Calculations on a neutral Ag-site vacancy (VAg) in trigonal AuAgCuIn (space group P3m1, no. 156) (36-atom cell, from the pure elements) with PET-MAD-S 1.6 (machine-learned potential) yield a formation energy E_f of 0.62 eV.
Calculations on monoclinic Sc₄As₂SeS (space group P2/m, no. 10) with HSE yield an electronic DOS in a window of about ±0.4 eV centered on the Fermi energy of 0.323 states/eV per atom.
With r2SCAN+SOC, we obtain for the C49 HfGe₂(100) surface (9.5 Å film) an electronic DOS in a window of about ±0.2 eV centered on the Fermi energy of 0.486 states/eV per atom.
Calculations on In3GaSe3S (space group Pmc21) with rVV10 yield a formation energy from the elements of -0.52 eV atom⁻¹.